Computed values

When GaInSb2 (space group P3m1) is calculated with PBE0 (remark: doubtful: the step to a band edge, which was taken from another method's bands, may not hold here), the computed band gap Eg is 0.78 eV. Experiment gives Ga0.5In0.5Sb (alloy, F-43m) a band gap of 0.34 eV. When Na5AgTe3 (space group P-62m) is calculated with HSE06@PBE, the computed smallest valence-to-conduction band gap at the same k-point is 1.353 eV. We ran DFT-PBEsol on AlGaIn4Sb6 (space group Cm) ([100] axis strained by +3%, remaining dimensions unchanged) and found that its ⟨dNN⟩ is 2.755 angstrom, its shortest Al–X distance (X in the first shell) is 2.711 angstrom and its first-shell Al bond distance (max.) is 2.745 angstrom. We ran PET-MAD-S 1.6 (machine-learned potential) on TaGe (space group I41md) and found that its modulus of rigidity (Hill average) is 112.9 GPa, its Hill Young's modulus EH is 277.2 GPa, its second-order elastic constant C11 is 285.1 GPa, its second-order elastic constant C12 is 160.4 GPa, its second-order elastic constant C13 is 101.7 GPa and its second-order elastic constant C33 is 245.3 GPa. When BiS4SbSn (space group I-4m2) is calculated with DFT-PBEsol, the heat of formation is -0.28 eV atom⁻¹. We ran MACE-MPA-0 (machine-learned potential) on C2VZr (space group P4/mmm) and found that its volume per atom is 11.1 Å³/atom. We ran PW91 on CoMoRhW (space group Pmmm) (pressure: 7.5 GPa) and found that its near-Fermi-level density of states (DOS, window half-width ≈ 0.2 eV) is 0.553 states/eV per atom and its average Fermi velocity is 5.955 10⁵ m/s. We ran DFT-PBEsol on MnS2Zn (space group Cm) ((001) biaxial strain, ε = +1.5%) and found that its total magnetic moment per atom is 0.00 Bohr magnetons per atom. When Mg4N4Zr (space group P-43m) is calculated with DFT-PBE, the direction-averaged hole mass mh (harmonic mean) is 1.259 mₑ. We ran DFT-PBE on Sc3InN4 (space group P-43m) and found that its a-axis length is 4.930 angstrom, its ρ_calc is 4.236 g/cm³, its ⟨dNN⟩ is 2.125 angstrom, its shortest N–X distance (X in the first shell) is 2.114 angstrom and its first-shell N bond distance (max.) is 2.199 angstrom. We ran DFT-PBE on K2PbSnI6 (space group P4/mmm) and found that its me* is 0.14 mₑ. We ran DFT (r2SCAN) on S4SeZn5 (space group Imm2) and found that its me* is 0.18 mₑ. When a 2D sheet of GeSb2Se2Te2 (uniaxial Δa/a0 = -0.75%, with a the shortest lattice vector) is calculated with rVV10 (remark: doubtful), the ionisation energy is 5.95 eV. When Br2ITl3 (space group P-6m2) (-0.5% uniaxial strain parallel to [0001]) is calculated with DFT-PBEsol, the static dielectric constant κ is 17.5. We ran PBE+D3(BJ) on AlAs2B (space group P-3m1) and found that its near-Fermi-level density of states (DOS, window half-width ≈ 0.2 eV) is 0.338 states/eV per atom. When Hg2SSe (space group R-3m) is calculated with RPBE (remark: doubtful: it includes the strain energy of another functional's geometry), the heat of formation is 0.23 eV atom⁻¹. When Au2In5Sb7 (space group R3m) is calculated with MACE-MPA-0 (machine-learned potential) (remark: without LO-TO splitting), the highest phonon wavenumber at q = 0 (without LO–TO splitting) is 175 cm⁻¹. When Hf3N2Zr (space group Amm2) ((100) biaxial strain, ε = +1.5%) is calculated with DFT-PBE, the volume per atom is 16.0 Å³/atom. When Hf3ZrO8 (space group Pmm2) (+3% biaxial strain in the (010) plane, other dimensions held) is calculated with DFT-PBEsol, the computed band gap Eg is 4.31 eV. We ran GFN1-xTB (tight binding) on Ge6Si5Ta (space group C2) (remark: without LO-TO splitting) and found that its highest phonon wavenumber at q = 0 (without LO–TO splitting) is 330 cm⁻¹. We ran DFT-PBE on LaLuO2S (space group P3m1) and found that its a-axis length is 3.964 angstrom, its ρ_calc is 5.722 g/cm³, its ⟨dNN⟩ is 2.240 angstrom and its first-shell O bond distance (max.) is 2.358 angstrom. When hexagonal MnNiGe (space group P63/mmc) (+1.5% uniaxial strain along [1-100]) is calculated with MACE-MPA-0 (machine-learned potential), the energy relative to the unstrained structure is 1.610 meV atom⁻¹ and the applied uniaxial stress (σ > 0 for tension) is 2.598 GPa. We ran DFT-PBE on B2Mo3P2W3 (space group Amm2) ((001) biaxial strain, ε = +1%) and found that its volume per atom is 13.2 Å³/atom. When Ho2Mn2O7 (space group Fd-3m) is calculated with PBE+U, the heat of formation is -2.91 eV atom⁻¹. When O2PbSn (space group P4mm) (-2% uniaxial strain parallel to [001]) is calculated with PBE+D3(BJ), the direction-averaged hole mass mh (harmonic mean) is 2.056 mₑ, the energy relative to the unstrained structure is 1.001 meV atom⁻¹ and the applied uniaxial stress (σ > 0 for tension) is -0.623 GPa. We ran DFT (r2SCAN) on scheelite-type AgO4Tc (space group I4_1/a) and found that its a-axis length is 5.292 angstrom, its lattice parameter c is 11.59 angstrom, its ρ_calc is 5.519 g/cm³, its ⟨dNN⟩ is 1.854 angstrom, its shortest Ag–X distance (X in the first shell) is 2.497 angstrom and its first-shell Ag bond distance (max.) is 2.578 angstrom. In experiments on AgO4Tc (I41/a), a = 5.319, c = 11.875 Å (scheelite, X-ray diffraction). When α-GeTe (space group R3m) (+3% biaxial strain in the (0001) plane, other dimensions held) is calculated with WC, the lowest zone-center optical phonon frequency (negative if imaginary) is 37.18 cm⁻¹. When CsLaS6Ti2 (space group P-6m2) is calculated with DFT (LDA), the near-Fermi-level density of states (DOS, window half-width ≈ 0.2 eV) is 0.293 states/eV per atom. We ran SevenNet-l3i5 (machine-learned potential) on AlBaLaO4 (space group I4mm) (remark: doubtful: it relaxed to a cell whose proportions differ from the given one's by over 8%) and found that its second-order elastic constant C44 is 69.24 GPa, its Poisson's ratio from the Hill-averaged bulk and shear moduli is 0.265, its aggregate compressional wave velocity VP is 5.643 km/s, its S-wave velocity of the polycrystalline material is 3.190 km/s and its Debye temperature from elastic constants is 435.7 K. We ran DFT (r2SCAN) on a sheet of BiIn3Se3Te3 (remark: doubtful) and found that its E_vac − E_CBM is 5.37 eV. When Li2MgO8P2Sr (space group P-3) is calculated with DFT (r2SCAN), the computed band gap Eg is 6.33 eV. We ran DFT-PBEsol on Cu2GaAlO4 (space group P-3m1) and found that its me* is 0.54 mₑ.